{"compound": "tetragonal Ba-Rh-Ga compound BaRhGa", "space_group": "P4/nmm", "system": "on the lattice of SrRhGa", "method": "HSE06 hybrid DFT", "mean density of states in a window of roughly ±0.2 eV centred on EF [states/eV per atom]": 0.199}
{"compound": "tetragonal Ba-Ag-Ga compound BaAgGa3", "space_group": "I-4m2", "system": "on the lattice of BaMgGa3", "method": "r²SCAN+rVV10", "mean density of states in a window of roughly ±0.2 eV centred on EF [states/eV per atom]": 0.393}
{"compound": "IrSn2", "space_group": "I4/mcm", "system": "on the lattice of CoSn2", "method": "r²SCAN+rVV10", "mean density of states in a window of roughly ±0.2 eV centred on EF [states/eV per atom]": 0.271}
{"compound": "SrCd2Al3", "space_group": "P6/mmm", "method": "r2SCAN meta-GGA", "mean density of states in a window of roughly ±0.2 eV centred on EF [states/eV per atom]": 0.404, "orientationally averaged unscreened plasma frequency [eV]": 6.348, "basal-plane Drude plasma energy ħω_p [eV]": 6.233, "Drude plasma frequency for light polarized along c [eV]": 6.571, "orientation-averaged ρλ product [10⁻¹⁶ Ω m²]": 11.77, "(ρλ)_ab [10⁻¹⁶ Ω m²]": 11.84}
{"compound": "tetragonal Mn2YSiP", "space_group": "I4mm", "method": "r²SCAN+rVV10", "mean density of states in a window of roughly ±0.2 eV centred on EF [states/eV per atom]": 0.316, "electron spin polarization in an energy window around EF [%]": 6.68, "largest single-site spin moment (m_max) [μ_B]": 2.231}
{"compound": "tetragonal Ti-Rh-Al compound TiRh2Al", "space_group": "P4/mmm", "method": "r2SCAN meta-GGA", "mean density of states in a window of roughly ±0.2 eV centred on EF [states/eV per atom]": 0.658, "average band velocity magnitude at EF [10⁵ m/s]": 3.351, "orientationally averaged unscreened plasma frequency [eV]": 4.070, "basal-plane Drude plasma energy ħω_p [eV]": 4.658, "Drude plasma frequency for light polarized along c [eV]": 2.511, "orientation-averaged ρλ product [10⁻¹⁶ Ω m²]": 12.06}
{"compound": "tetragonal Hf-Ta-In compound HfTaIn4", "space_group": "P4/mmm", "system": "+2% biaxial strain in the (001) plane", "method": "BLYP", "mean density of states in a window of roughly ±0.2 eV centred on EF [states/eV per atom]": 0.615, "strain energy per atom [meV/atom]": 7.916, "average in-plane stress (tensile positive) [GPa]": 2.403}
{"compound": "tetragonal Pt-Cu-Al compound PtCu2Al", "space_group": "I-4m2", "system": "on the lattice of PtNi2Al", "method": "AM05", "mean density of states in a window of roughly ±0.2 eV centred on EF [states/eV per atom]": 0.338, "average band velocity magnitude at EF [10⁵ m/s]": 7.959}
{"compound": "rhombohedral lead germanide Pb2Ge3", "space_group": "R3m", "method": "r²SCAN-L", "mean density of states in a window of roughly ±0.2 eV centred on EF [states/eV per atom]": 0.159}
{"compound": "CaZn2GeSi", "space_group": "I-4m2", "method": "r2SCAN meta-GGA", "mean density of states in a window of roughly ±0.2 eV centred on EF [states/eV per atom]": 0.165, "orientationally averaged unscreened plasma frequency [eV]": 5.503, "basal-plane Drude plasma energy ħω_p [eV]": 6.617, "Drude plasma frequency for light polarized along c [eV]": 1.807, "orientation-averaged ρλ product [10⁻¹⁶ Ω m²]": 17.89, "(ρλ)_ab [10⁻¹⁶ Ω m²]": 12.47}
{"compound": "NiAs-type CoS", "method": "GGA-PBEsol", "mean density of states in a window of roughly ±0.2 eV centred on EF [states/eV per atom]": 0.817, "average band velocity magnitude at EF [10⁵ m/s]": 3.130}
{"compound": "tetragonal vanadium ruthenium silicide V5RuSi2", "space_group": "P-4m2", "method": "WC", "mean density of states in a window of roughly ±0.2 eV centred on EF [states/eV per atom]": 0.516}
{"compound": "Dy2CN2O2", "space_group": "P-3m1", "system": "on the lattice of La2CN2O2", "method": "HSE06 hybrid DFT", "mean density of states in a window of roughly ±0.2 eV centred on EF [states/eV per atom]": 0.948, "electron spin polarization in an energy window around EF [%]": -100, "largest single-site spin moment (m_max) [μ_B]": 4.915}
{"compound": "ZnSc2Au", "space_group": "Fm-3m", "method": "r2SCAN meta-GGA", "mean density of states in a window of roughly ±0.2 eV centred on EF [states/eV per atom]": 0.580, "average band velocity magnitude at EF [10⁵ m/s]": 4.827, "orientationally averaged unscreened plasma frequency [eV]": 4.908, "orientation-averaged ρλ product [10⁻¹⁶ Ω m²]": 11.17}
{"compound": "tetragonal Ba-Mg-Pt-Al compound BaMgPt2Al", "space_group": "I-4m2", "method": "DFT-LDA", "mean density of states in a window of roughly ±0.2 eV centred on EF [states/eV per atom]": 0.447}
{"compound": "orthorhombic Ir-Pt compound Ir2Pt", "space_group": "Immm", "system": "on the lattice of Ir2Ni", "method": "LDA (VWN)", "mean density of states in a window of roughly ±0.2 eV centred on EF [states/eV per atom]": 0.989, "average band velocity magnitude at EF [10⁵ m/s]": 5.534}
{"compound": "tetragonal La-Sc-Ga compound LaScGa2", "space_group": "P4/mmm", "system": "-0.5% uniaxial strain along [001]", "method": "HSE06 hybrid DFT", "mean density of states in a window of roughly ±0.2 eV centred on EF [states/eV per atom]": 0.450, "average band velocity magnitude at EF [10⁵ m/s]": 5.000}
{"compound": "tetragonal La-Al-Cd compound La2AlCd", "space_group": "P4/mmm", "system": "on the lattice of La2InCd", "method": "PBEsol+SOC", "mean density of states in a window of roughly ±0.2 eV centred on EF [states/eV per atom]": 0.953, "average band velocity magnitude at EF [10⁵ m/s]": 2.453}
{"compound": "hexagonal scandium gallium carbide Sc3GaC", "space_group": "P63/mmc", "method": "SOGGA", "mean density of states in a window of roughly ±0.2 eV centred on EF [states/eV per atom]": 0.305}
{"compound": "tetragonal Zr-Ag-Ga compound ZrAgGa2", "space_group": "P4/mmm", "method": "HSE06 hybrid DFT", "mean density of states in a window of roughly ±0.2 eV centred on EF [states/eV per atom]": 0.279, "VRH shear modulus G [GPa]": 57.13, "Young's modulus (Voigt–Reuss–Hill average) [GPa]": 146.1, "single-crystal elastic constant C11 [GPa]": 166.5, "single-crystal elastic constant C12 [GPa]": 85.23, "single-crystal elastic constant C13 [GPa]": 77.44}
{"compound": "hexagonal Ti-Ir-Cu-In compound Ti3IrCuIn3", "space_group": "P-6", "method": "r2SCAN meta-GGA", "mean density of states in a window of roughly ±0.2 eV centred on EF [states/eV per atom]": 0.743}
{"compound": "TaCuSi2", "space_group": "P4/nmm", "system": "on the lattice of HfCuSi2", "method": "BLYP", "mean density of states in a window of roughly ±0.2 eV centred on EF [states/eV per atom]": 0.239}
{"compound": "Nb4N5", "space_group": "I4/m", "system": "+0.75% uniaxial strain along [100]", "method": "BLYP", "mean density of states in a window of roughly ±0.2 eV centred on EF [states/eV per atom]": 0.232}
{"compound": "rhombohedral cesium tungsten bromide CsWBr6", "space_group": "R-3m", "system": "+4.5% biaxial strain in the (0001) plane", "method": "AM05", "mean density of states in a window of roughly ±0.2 eV centred on EF [states/eV per atom]": 1.451}
{"compound": "Cu4SnSb", "space_group": "R-3m", "method": "r2SCAN meta-GGA", "remark": "doubtful: the cells may differ in a second way, such as a distortion that only some of them made, so their differences needn't come from the stated change", "mean density of states in a window of roughly ±0.2 eV centred on EF [states/eV per atom]": 0.340, "orientationally averaged unscreened plasma frequency [eV]": 6.686, "orientation-averaged ρλ product [10⁻¹⁶ Ω m²]": 10.50}
{"compound": "NbRuIrCo", "space_group": "Pmmm", "method": "r2SCAN meta-GGA", "mean density of states in a window of roughly ±0.2 eV centred on EF [states/eV per atom]": 0.777, "average band velocity magnitude at EF [10⁵ m/s]": 4.268}
{"compound": "tetragonal titanium iridium iron germanide TiIrFeGe", "space_group": "I-4m2", "method": "GGA-PBEsol", "mean density of states in a window of roughly ±0.2 eV centred on EF [states/eV per atom]": 0.438, "average band velocity magnitude at EF [10⁵ m/s]": 4.052}
{"compound": "AgCu6Si", "space_group": "P-6m2", "method": "AM05", "mean density of states in a window of roughly ±0.2 eV centred on EF [states/eV per atom]": 0.298}
{"compound": "cubic V-Zn-Au compound V6ZnAu", "space_group": "Pm-3", "method": "LDA+SOC", "mean density of states in a window of roughly ±0.2 eV centred on EF [states/eV per atom]": 1.775, "largest single-site spin moment (m_max) [μ_B]": 0.163, "largest orbital moment magnitude on any atom [μ_B]": 0.005}
{"compound": "cubic Pt-In compound PtIn4", "space_group": "Pm-3m", "method": "HSE06 hybrid DFT", "mean density of states in a window of roughly ±0.2 eV centred on EF [states/eV per atom]": 0.423}
{"compound": "tetragonal Rh-Zn-In compound Rh2ZnIn", "space_group": "P4/mmm", "system": "on the lattice of Rh2ZnAl", "method": "DFT-LDA", "mean density of states in a window of roughly ±0.2 eV centred on EF [states/eV per atom]": 0.271, "average band velocity magnitude at EF [10⁵ m/s]": 6.915}
{"compound": "tetragonal Ti-Ru-Al compound TiRu2Al3", "space_group": "P4/mmm", "method": "rSCAN", "mean density of states in a window of roughly ±0.2 eV centred on EF [states/eV per atom]": 0.616}